Computed values

According to ωB97M-V//ωB97X-D3(BJ), the Ti(CH3)I3···In(CH3)2I product complex formed by gas-phase ligand exchange between TiI4 and In(CH3)3 (singlet) (remark: not checked against measurements) has an enthalpy relative to the separated reactants at 298 K of -81.1 kJ mol⁻¹.
At the PW6B95-D3(BJ)//ωB97X-D3(BJ) level, the Nb(CH3O)4Cl···Al(CH3O)Cl2 product complex formed by gas-phase ligand exchange between Nb(CH3O)5 and AlCl3 (singlet) (remark: not checked against measurements) shows an enthalpy relative to the separated reactants at 298 K of -251.5 kJ mol⁻¹.
According to PW6B95-D3(BJ)//ωB97X-D3(BJ), the prereaction complex for the ligand exchange TiH3Cl(g) + BH3(g) → TiH4(g) + BH2Cl(g) (singlet) (remark: not checked against measurements) has an enthalpy relative to the separated reactants at 298 K of -250.6 kJ mol⁻¹.
According to PBE0-D3(BJ)//ωB97X-D3(BJ), the pre-reaction complex of the gas-phase protolysis NiCl2 + PH3 → Ni(PH2)Cl + HCl (triplet) (remark: not checked against measurements) has an enthalpy relative to the separated reactants at 298 K of -88.9 kJ mol⁻¹.
According to r2SCAN-D4//ωB97X-D3(BJ), the post-reaction complex of the gas-phase ligand exchange TaI5 + Al(N(CH3)2)3 → Ta(N(CH3)2)I4 + Al(N(CH3)2)2I (singlet) (remark: not checked against measurements) has an enthalpy relative to the separated reactants at 298 K of -124.7 kJ mol⁻¹.
At the r2SCAN-D4//ωB97X-D3(BJ) level, the reactant complex of the gas-phase abstraction Ir(cod)Cp + H → Ir(cyclo[CH2CH2CHCHCH2CHCHCH])Cp + H2 (doublet; cod: 1,5-cyclooctadiene) (remark: not checked against measurements) shows an enthalpy relative to the separated reactants at 298 K of -63.9 kJ mol⁻¹.
According to PBE0-D3(BJ)//ωB97X-D3(BJ), the pre-reaction complex of the gas-phase protolysis PtCl2(CO)2 + CH3CH2OH → Pt(CH3CH2O)Cl(CO)2 + HCl (singlet) (remark: not checked against measurements) has an enthalpy relative to the separated reactants at 298 K of -25.0 kJ mol⁻¹.
At the PW6B95-D3(BJ)//ωB97X-D3(BJ) level, the reactant complex for gas-phase abstraction from Nb(CH3)3Cl2 by SiCl3 to give Nb(CH3)3Cl and SiCl4 (doublet) (remark: not checked against measurements) shows an enthalpy relative to the separated reactants at 298 K of -17.6 kJ mol⁻¹.
According to r2SCAN-D4//ωB97X-D3(BJ), the reactant complex of the gas-phase ligand exchange WH(O)2Cl + BH3 → WH2(O)2 + BH2Cl (singlet) (remark: not checked against measurements) has an enthalpy relative to the separated reactants at 298 K of -152.5 kJ mol⁻¹.
At the r2SCAN-D4//ωB97X-D3(BJ) level, the product complex of the gas-phase abstraction Cu(Me-amd) + O → Cu(CH3NC(CH3)NCH2) + OH (triplet; Me-amd: N,N'-dimethylacetamidinate) (remark: not checked against measurements) shows an enthalpy relative to the separated reactants at 298 K of -421.4 kJ mol⁻¹.
At the PBE0-D3(BJ)//ωB97X-D3(BJ) level, the reactant complex (RC) of the oxidative addition Ni(CO)3(g) + N2H4(g) → Ni(NH2)2(CO)3(g) (singlet) (remark: not checked against measurements) shows an enthalpy relative to the separated reactants at 298 K of -62.8 kJ mol⁻¹.